{"formula": "MgZnO2 (Pmc21) with Mo on 3.12% of the Mg sites (6.6×10²⁰ cm⁻³)", "case": "ordered alloy, periodic array of neutral dopants, at the undoped r2SCAN lattice, site symmetry 1, no spin-orbit coupling", "xc": "LAK on r²SCAN geometries", "remark": "not checked against measurements; another form is close in energy, and other methods may prefer it", "Fermi level above the conduction band edge (undoped host with as many electrons in rigid bands) [eV]": 0.740, "density of states at the Fermi level (undoped host with as many electrons in rigid bands) [per eV per cm³]": 1.6e+21}
{"formula": "Ti-doped Zn2SnO4 (P4122), 6.25% Ti_Zn, 1.5×10²¹ cm⁻³", "case": "ordered array of neutral impurities, 6 nearest-neighbor O, pure host's r2SCAN lattice, local symmetry 2, spin-orbit coupling neglected", "xc": "HSE06 on r²SCAN geometries", "remark": "not checked against measurements", "band velocity relative to the undoped band's (corrected for the array's band folding, at the Fermi surface)": 1, "spectral weight kept by the unfolded band (at the Fermi surface) [%]": 98, "share of the band on Ti (at the Fermi surface) [%]": 1.2, "share of the band on the replaced atom before doping (at the Fermi surface) [%]": 1.1}
{"formula": "gallium zinc oxide (amorphous, 1 Ga per 2 Zn)", "case": "Zn atom (bonded to 4 O at 1.96 to 2.16 Å), quenched sample no. 4, free of defects", "xc": "LAK on r²SCAN geometries", "remark": "such values missed their lab check; a learned potential made the glass", "quadrupole coupling C_Q of ⁶⁷Zn [MHz]": 32.2}
{"formula": "vacant O site near the junction of HfO2 with the (001) surface of Ge", "case": "1.2 Å into the amorphous HfO2 from interface 1, the upper (001) face of Ge against HfO2, at a site bonded to 1 Ge + 1 Hf", "xc": "HSE06", "remark": "one site in one model; one charge is only metastable; includes a wider rearrangement of the stack; the defect moves or rebonds away from this site; not converged with the cell's size; a lower structure may be missing; this method missed its lab check", "transition level above valence band of amorphous HfO2 (+2/0) [eV]": 3.54, "transition level below conduction band of amorphous HfO2 (+2/0) [eV]": 2.02}
{"formula": "diamond cubic silicon", "case": "arsenic–platinum complex (AsSi–PtSi), N↑ − N↓ equivalent to 0 μB at q = +1 and 1 μB at q = 0", "xc": "HSE06 + one-dimensional multiphonon theory", "remark": "from an extrapolated curve; other routes probably dominate; such values missed their lab check badly, and real capture can be far faster", "direct multiphonon capture cross-section at 300 K (electron capture at charge +1) [cm²]": 1.7e-19, "direct multiphonon capture cross-section at 150 K (electron capture at charge +1) [cm²]": 2.8e-21, "direct multiphonon capture cross-section at 450 K (electron capture at charge +1) [cm²]": 2e-18, "direct multiphonon capture coefficient at 300 K (electron capture at charge +1) [cm³/s]": 3.6e-12, "activation energy of the capture cross-section near 300 K (electron capture at charge +1) [eV]": 0.16, "direct multiphonon capture cross-section at 300 K (hole capture at charge 0) [cm²]": 5.5e-20}
{"formula": "4H-silicon carbide", "case": "boron–silicon complex (BC–SiC), most stable configuration of each charge state", "xc": "DD-r²SCAN", "remark": "not checked against measurements", "transition level above valence band (0/-1) [eV]": 1.63, "pressure coefficient of the transition level's height above the valence band (0/-1) [meV/GPa]": 10, "pressure coefficient of the transition level's depth below the conduction band (0/-1) [meV/GPa]": -7}
{"formula": "amorphous phase of In-Ga-Zn-O with 2:1:2 cation stoichiometry", "case": "Zn atom (neighbours O at 2.03, 2.06, 2.19 and 2.50 Å; H at 1.57 Å; nearest metal Zn at 2.72 Å; 1.57 Å from the defect) at interstitial H (charge -1; as H on metal; nearest metals Zn at 1.6 Å, Ga at 2.9 Å, In at 3.0 Å, Zn at 3.0 Å and In at 3.5 Å)", "xc": "LAK on r²SCAN geometries", "remark": "such values missed their lab check; a learned potential made the glass; usually not the lowest form at this charge", "quadrupole coupling C_Q of ⁶⁷Zn [MHz]": -34.5, "field-gradient asymmetry η": 0.69}
{"formula": "transition state of the gas-phase ligand exchange Ru(acac)2(CO)2 + SiH2I2 → Ru(acac)I(CO)2 + SiH2IOC(CH3)(CHC(CH3)(O))", "case": "singlet path; acac: acetylacetonate", "xc": "ωB97X-V", "Ru-O distance (breaking bond) [Å]": 2.10, "Ru-O Mayer bond order (breaking bond)": 0.44, "Si-I distance (breaking bond) [Å]": 2.88, "Si-I Mayer bond order (breaking bond)": 0.59, "Ru-I distance (forming bond) [Å]": 3.68, "Ru-I Mayer bond order (forming bond)": 0.15}
{"formula": "BN in the cubic F-43m structure with 3.12% of the B atoms replaced by Be (2.7×10²¹ cm⁻³)", "case": "neutral dopants in a periodic supercell, undoped r2SCAN lattice parameters, without SOC", "xc": "LAK on r²SCAN geometries", "remark": "not checked against measurements", "number of free holes per dopant": 1}
{"formula": "a-SiO2 on a-InGaZnO4", "case": "O atom (bonded to 2 Ga at 1.83 Å with an angle of 139°; 2.9 Å from the defect's centre; 3.0 Å into the amorphous InGaZnO4 from the interface) at an O vacancy with 2 N in place of 2 O beside it (charge 0; 1.0 Å into the amorphous InGaZnO4 from the interface) in a stack", "xc": "PBEsol ΔSCF on HSE06 geometries", "remark": "atoms' shifts narrowly missed their lab check; one small model of the interface; includes a wider rearrangement of the stack", "core-level O 1s binding-energy shift (relative to the same atom without the defect) [eV]": -0.44, "initial-state part of the O 1s shift (relative to the same atom without the defect) [eV]": -0.43, "final-state (screening) part of the O 1s shift (relative to the same atom without the defect) [eV]": -0.01}
{"formula": "amorphous phase of In-Ga-Zn-O with 1:4:1 cation stoichiometry", "case": "Ga atom (bonded to 4 O; 3.56 Å from the defect) at an O vacancy with one H 2.5 Å away (charge +1; as H on metal; the missing O was bonded to 3 Ga; the metals nearest to the vacant site are Ga at 1.8 Å, Ga at 2.2 Å, Ga at 2.3 Å, Zn at 2.8 Å and Ga at 3.1 Å)", "xc": "LAK on r²SCAN geometries", "remark": "such values missed their lab check; a learned potential made the glass; the sign means little, as η is near 1", "quadrupole coupling C_Q of ⁷¹Ga [MHz]": -14.3}
{"formula": "rearranged amorphous Si3N4 with NH2 and NH, then modified by adding 5.2 HF per nm²", "case": "recoil ejection of NH3 from the surface, non-covalently held NH3, kicked as one body along the outward surface normal, N depth 2.21 Å from the topmost atom, 1.16 nm² cell, 0 K", "xc": "HSE06 on r²SCAN geometries", "remark": "not checked against measurements; a learned potential made the glass", "frozen-atom removal energy (to take neutral NH3 far away with every atom frozen) [eV]": 0.39}